DFT results

formula, space group, system, functional, remark, result
Ca3AuIn3Ge2, P-62m, "(10-10) surface, 6.3 Å thick film", DFT-r2SCAN, -, work function φ 3.51 eV
HfZrSn2S8, I-4m2, -, PET-MAD-S 1.6 (machine-learned potential), -, E_form -0.97 eV per atom
ZrNiB4, Cmmm, "(110) surface, 11.2 Å thick film", WC, -, calculated E_gap 0.00 eV
Sr2Au3Ga6, P31m, "neutral missing Ga atom (3-fold site), 33-atom supercell, elemental reference states", DFT-HSE06, doubtful: it includes the strain energy of another functional's geometry, ΔE_f 1.23 eV
BaAl2S4 (barium thioaluminate), I422, "(100) surface, 11.5 Å thick film", MACE-MPA-0 (machine-learned potential), -, γ_surf 0.26 J m-2
PtPd2Al, I4/mcm, "(101) surface, 6.7 Å thick film", DFT-r2SCAN, -, work function φ 4.96 eV
Rb3GaF6, P-1, "Co atom occupying a Ga lattice site, 1 out of 4", DFT-PBEsol, -, net spin magnetic moment per cell 4 μB; max. atomic spin moment m_s 3.080 μB
Mo5Se8Te2, Cm, -, DFT (LDA), -, reciprocal of the direction-averaged inverse hole effective mass 0.993 m₀
Pt4S3Se3Te2, P1, "Ga atom occupying a Pt lattice site (next to 5 S and 1 Se), 1 out of 8", mBEEF, -, density of states within about 0.4 eV of the Fermi energy 0.231 states/eV per atom
Ir3Cu4Al3, P2/m, -, PET-OMat-S (machine-learned potential), -, E_form -0.27 eV per atom
kesterite-type CZTS, -, "Si atom occupying a Zn lattice site, 1 out of 4", DFT-r2SCAN, -, length of lattice vector a 5.447 Å; lattice constant c 10.83 Å; average bond length at the dopant site (4 nearest neighbors) 2.175 Å; relative change in mean atomic volume 1.307 %
Rb3BiF6, R3, "neutral missing Rb atom (site 1 of 3), cell size N_atoms = 30", DFT-HSE06, -, calculated largest energy gap near the Fermi level 4.513 eV; calculated gap between the highest occupied and lowest unoccupied levels 1.570 eV; net spin magnetic moment per cell 1 μB; max. atomic spin moment m_s 0.193 μB